Q: What does HSE06-D3(BJ)//r2SCAN+rVV10 give for the reaction Al* + 3 F* + CH3OH(g) → Al vacancy + AlF2(OCH3)(g) + HF(g) at a top Al atom (originally bonded to 3 O and 3 F) on (0001) surface of fluorinated α-Al2O3, 15.3 F atoms/nm² (in-plane supercell area: 1.37 nm2) (remark: r2SCAN+rVV10 missed its lab check on which materials etch)?
A: The overall reaction energy per atom removed is 5.06 eV.

Task: estimate the HSE06-D3(BJ)//r2SCAN+rVV10 result for the etch reaction CoCl2(s) + 2 CH4(g) → Co(CH3)2(g) + 2 HCl(g) of bulk crystalline CoCl2 [R-3m] (remark: only r2SCAN+rVV10 has a lab check's verdict).
Answer: overall reaction energy per atom removed 6.35 eV

Q: What does ωB97M-V//r2SCAN+rVV10 give for the etch reaction HfF4(s) + 2 CH4(g) → HfF2(CH3)2(g) + 2 HF(g) of bulk crystalline HfF4 [C2/c] (remark: only r2SCAN+rVV10 has a lab check's verdict)?
A: The overall reaction energy per atom removed is 7.33 eV.

Task: estimate the rev-vdW-DF2//r2SCAN+rVV10 result for the etch reaction FeCl2(s) + CO(g) → FeCl2(CO)(g) of bulk crystalline FeCl2 [C2/m] (remark: only r2SCAN+rVV10 has a lab check's verdict).
Answer: overall reaction energy per atom removed 0.92 eV

Task: estimate the r2SCAN+rVV10 result for the reaction Hf* + 4 F* + 4 HBr(g) → Hf vacancy + HfBr4(g) + 4 HF(g) at a top Hf atom (originally bonded to already come out onto the surface, 6.3 Å from its site, and has 6 F) on fluorine-terminated m-HfO2(-111) with a F surface density of 18.3 nm⁻² (1.31 nm² cell of a rebuilt version of the surface) (remark: this method missed its lab check on which materials etch; the surface has many rebuilt forms, and lower ones may exist; the surface is metastable, as it has a lower form).
Answer: overall reaction energy per atom removed 3.61 eV

Q: What does ωB97M-V//r2SCAN+rVV10 give for the reaction Zr* + 4 F* + SiCl4(g) → Zr vacancy + ZrF3Cl(g) + SiFCl3(g) at a top Zr atom (originally bonded to already come out onto the surface, 6.4 Å from its site, and has 6 F) on fluorine-terminated m-ZrO2(-111) with a F surface density of 18.0 nm⁻² (1.33 nm² cell of a rebuilt version of the surface) (remark: r2SCAN+rVV10 missed its lab check on which materials etch; the surface has many rebuilt forms, and lower ones may exist; the surface is metastable, as it has a lower form)?
A: The overall reaction energy per atom removed is 2.23 eV.

Q: What does HSE06-D3(BJ)//r2SCAN+rVV10 give for the etch reaction TiO2(s) + 4 CH3OH(g) → Ti(OCH3)4(g) + 2 H2O(g) of bulk crystalline TiO2 [P42/mnm] (remark: only r2SCAN+rVV10 has a lab check's verdict)?
A: The overall reaction energy per atom removed is 1.09 eV.

Task: estimate the ωB97M-V//r2SCAN+rVV10 result for the reaction Ni* + 2 Cl* + PMe3(g) → Ni vacancy + NiCl2(PMe3)(g) at a top Ni atom (originally bonded to 5 Cl) on (10-14) facet of NiCl2 (in-plane supercell area: 1.44 nm2) (remark: not checked against measurements; a structure isn't fully relaxed; another spin state is close in energy).
Answer: overall reaction energy per atom removed 2.14 eV